First-principles data

According to r2SCAN on r2SCAN+rVV10 geometries, a C atom (bonded to 3 H and In; C-In 2.18 Å) of intact adsorbed InMe3 on clean monoclinic HfO2(-111) slab (surface coverage 0.76 nm⁻²) has a ground-state Bader charge of C of -0.41 e, a C Bader charge (core-hole state, incl. hole charge) of -1.20 e and an increase in the adsorbate's Bader electron population with the core hole (an overestimate of the charge transfer) of 0.13. According to ωB97M-V without VV10//ωB97X-D3(BJ), gaseous Nb(NtBu)F (name: (tert-butylimido)fluoroniobium) has a dipole moment of 2.29 D. At the r2SCAN on r2SCAN+rVV10 geometries level, a free-standing (001) film of 10 cation layers cut from rutile (P42/mnm) TiO2 (at -2% biaxial strain, bare) (remark: not checked against measurements) shows a surface energy γ (mean of both faces, relative to the equally strained crystal) of 1.4 J/m^2 and a magnitude of the vacuum-level offset between the two faces of 0.08 eV. At the HSE06-D3(BJ)//r2SCAN+rVV10 level, the reaction Mo(cht)(CO)3 → Mo(cht)(CO)2* + CO (Mo(cht)(CO)3 = tricarbonyl(cycloheptatriene)molybdenum) at a full inhibitor layer of bis(dimethylamino)dimethylsilane (bound by SiMe2(NMe2)2 + H* → SiC4H12N* + C2H7N; 2.1 per nm²), less one molecule per cell, on a-SiO2 with an OH site density of 4.1 sites/nm² (lateral cell area: 1.45 nm²) (remark: not checked against measurements; a lower path may exist; an unconfirmed saddle; one patch of a glass that a learned potential made; the reference layer relaxed to a lower form; the slab has a lower form) shows a transition-state energy relative to the separated reactants of 0.92 eV, an activation barrier from the adsorbed state of 1.78 eV and a change in transition-state energy on inhibition, inhibited minus uninhibited, most favourable site on each surface of 0.36 eV. At the HSE06 on r2SCAN geometries level, a Zn atom (bonded to 4 O; 3.00 Å from the defect) at an O vacancy holding one H (charge -1; as H on metal; the missing O was bonded to 2 Ga and 1 Zn; nearest metals Zn at 1.6 Å, Ga at 1.8 Å, Zn at 3.0 Å, Ga at 3.2 Å and Zn at 3.3 Å) in amorphous Ga-Zn-O with Ga:Zn = 1:2 (remark: such values missed their lab check; a learned potential made the glass; metals trap two of the electrons, and in HSE06 such forms are almost never as stable as charge +1) shows a nuclear quadrupole coupling constant C_Q of ⁶⁷Zn of 15.2 MHz. According to rev-vdW-DF2, decomposition of adsorbed CH3CH to adsorbed CH3 and adsorbed CH on the Pt(111) surface (remark: this method missed its lab check) has an activation energy (Ea) relative to the adsorbed reactant state of 1.15 eV. At the r²SCAN level, Zn on Al's site at the prismatic stacking fault on (11-20) in hexagonal AlN [P63mc, No. 186] (fault vector 1/2[1-101], defect charge q = -1) (remark: not checked against measurements) shows a segregation energy at the site closest to the fault plane (negative = bound) of -0.274 eV. At the transition-state theory on optB88-vdW//r2SCAN+rVV10 level, the reaction O-H* + HfCp2Cl2 → O-Hf(C5H5)2Cl* + HCl (HfCp2Cl2 = dichlorobis(cyclopentadienyl)hafnium) on a-Ta2O5 with an OH site density of 4.7 sites/nm² (1.27 nm² periodic slab, gas held at 10 Pa) (remark: r2SCAN+rVV10 missed its lab check on sticking probabilities; one patch of a glass that a learned potential made; the slab has a lower form; with estimated vibrations) shows a log10(net TOF / s⁻¹) at 150 °C, without competing reactions of 3.9, a log10(net TOF / s⁻¹) at 250 °C, without competing reactions of 4.0, a log10(net TOF / s⁻¹) at 350 °C, without competing reactions of 3.8 and a log10(net TOF / s⁻¹) at 450 °C, without competing reactions of 3.2. According to transition-state theory on RPBE with r2SCAN+rVV10's prefactor, a single Rh adatom at a close-packed step of Ir(100) (remark: the same calculation in r2SCAN+rVV10 missed its lab check on barriers) has a rate constant k(25 °C) per path for hops along the step's lower edge of 0.093 s⁻¹, a rate constant k(100 °C) per path for hops along the step's lower edge of 54 s⁻¹, a rate constant k(250 °C) per path for hops along the step's lower edge of 78000 s⁻¹ and a rate constant k(400 °C) per path for hops along the step's lower edge of 4.4e+06 s⁻¹. According to ωB97M-V//ωB97X-D3(BJ), the gas-phase dissociation MnO3Cl⁺ (rearranged) → MnO2Cl + O⁺ (remark: not checked against measurements; unsure, as CCSD(T) disagrees; the double hybrid and the other functionals disagree; spin-contaminated; a ground state's spin is unsure) has a 0 K dissociation energy of 5.81 eV. According to r²SCAN, Ga on Al's site next to interstitial O in α-Al2O3 [R-3c] (charge 0, C1 symmetry, atom: the defect's O, with 1 O and 2 Al as neighbours) has an on-site IFC along the stiffest principal axis (rest of the lattice fixed) of 34.3 eV/Å², an on-site force constant along the intermediate principal axis (all other atoms fixed) of 17.2 eV/Å² and an on-site force constant along the softest direction (all other atoms fixed) of 10.9 eV/Å². According to transition-state theory on HSE06-D3(BJ)//r2SCAN+rVV10, the reaction Si-H* + AlMe3 → Si-AlMe2* + CH4 (ligand exchange on a hydrogen-ended surface) on 2×1-reconstructed Si(100) with each dimer atom terminated by one H (1.18 nm² slab cell) (remark: not checked against measurements) has a log10(k/s⁻¹) from the adsorbed state at 300 °C of 4.2 and a log10(k/s⁻¹) from the adsorbed state at 400 °C of 5.4. At the B3LYP-D4/C-PCM level, the cleavage of the B–O bond in the borosilicate glass model cluster B(OH)F-OSi(OH)3 by aqueous HF (3 extra explicit H2O, [etchant] = 1 M, associative pathway) (remark: this method missed its lab check) shows a rise in G at 25 °C evaluated between the same two points as the ωB97M-V barrier of 51.2 kJ mol⁻¹. According to transition-state theory on rev-vdW-DF2//r2SCAN+rVV10, the reaction [C5H7O2]* + Ru(EtCp)2 → EtCp* + [C5H7O2]Ru(EtCp)* (Ru(EtCp)2 = bis(ethylcyclopentadienyl)ruthenium) at a full inhibitor layer of acetylacetone (enol) (bound by Hacac → C5H7O2* + ½ H2; 3.3 per nm²), less one molecule per cell, on bare (110) face of molybdenum (1.54 nm² periodic slab, gas held at 10 Pa) (remark: not checked against measurements; from a constrained structure, not a true saddle; the final products' energy is unknown; the reference layer relaxed to a lower form; with estimated vibrations) has a log10(net TOF / s⁻¹) at 150 °C, without competing reactions of -50.7, a log10(net TOF / s⁻¹) at 250 °C, without competing reactions of -41.4 and a log10(net TOF / s⁻¹) at 350 °C, without competing reactions of -34.9. At the r²SCAN level, Be on Sn's site in rutile SnO2 [P42/mnm] (remark: this charge state isn't settled) shows an on-site magnetic moment of Be in the +1 charge state, integrated over the PAW sphere of -0.01 Bohr magnetons. According to r2SCAN + T-matrix and Boltzmann transport, F on P's site in zinc-blende GaP [F-43m] (charge +2, F relaxed off the site, no free-carrier scattering, 1e20 defects/cm³) (remark: this method missed its lab check on dopants that give free carriers; the defect's scattering is probably a little low) has an average phonon-defect scattering rate at 0.5 THz due to force-constant changes only of 0.071 ns⁻¹, an average phonon-defect scattering rate at 1 THz due to force-constant changes only of 1.5 ns⁻¹, an average phonon-defect scattering rate at 1.5 THz due to force-constant changes only of 13 ns⁻¹, an average phonon-defect scattering rate at 2 THz due to force-constant changes only of 81 ns⁻¹ and an average phonon-defect scattering rate at 3 THz due to force-constant changes only of 73 ns⁻¹.